Calculated properties

LiCo3FeS5 (space group P1)
functional: r2SCANh
calculated band gap Eg: 1.64 eV

2H-LiSe2Ta
functional: DFT (r2SCAN)
calculated band gap Eg: 0.80 eV

LiSnY (space group F-43m)
functional: hybrid DFT (HSE06)
calculated band gap Eg: 1.17 eV

CsHgScF6 (space group Pmmm)
functional: hybrid DFT (HSE06)
calculated band gap Eg: 3.96 eV